Computed values

gaseous Pd(CO)3⁻, doublet, anion of: tricarbonylpalladium by ωB97X-D3(BJ) → Pd-C distance (center to ligand) 1.935 Å, C-Pd-C angle 120 degrees
gaseous PdMe⁺, singlet, cation of: methylpalladium by ωB97X-D3(BJ) → Pd-C distance 1.953 Å
gaseous PdCp2 by PBE0-D3(BJ) (remark: a ground state's spin is unsure) → Pd-C distance (centre to ligand) 2.363 Å, intrinsic atomic orbital charge on the central Pd 0.84 e, Bader charge on the central Pd 0.51 e
gaseous Pd(CO), name: carbonylpalladium by ωB97X-D3(BJ) → Pd-C distance 1.861 Å